Calculated properties

the reaction cyclo[C(C(C)(CH))CCC(CH3)(O)CHCH]* → cyclo[C(C(C)2)CCC(CH3)(O)CHCH]* + H* on Ru(10-11) | rev-vdW-DF2 (remark: not checked against measurements) | reaction energy E_rxn, non-interacting separate adsorbates: 0.21 eV
Mo(110) with 3.6 O per nm² on its terrace, etch step *MoO2 + *O → MoO3(g) (the Mo is an adatom, and takes O from the terrace), 1.12 nm² cell | rev-vdW-DF2//r²SCAN+rVV10 (remark: not checked against measurements; its electronic state is in doubt) | reaction energy to the separated products: 6.86 eV | ΔE_rxn before desorption of the products: 0.99 eV | energy change on desorption of the gaseous product: 5.87 eV | reaction energy, final state the adsorbed product in its most stable form found: 0.65 eV | product desorption energy, starting from its lowest-energy adsorption mode found: 6.21 eV